DFT results

Formula & Case & Method & Remark & ΔΦ$_{Bn}$ (doped − undoped) [eV] \\
\hline
interfacial germanium impurity on silicon lattice sites, CoSi$_2$(110) on Si(110) & at a coverage of 0.8 × 10¹⁴ atoms cm⁻² & r²SCAN & an idealized interface; this method failed its lab check & 0.00 \\
Ge_Si substitutional impurity at the ZrSi$_2$(010)∥Si(001) interface & at a coverage of 0.42 × 10¹⁴ atoms cm⁻² & r²SCAN & an idealized interface; this method failed its lab check & 0.00 \\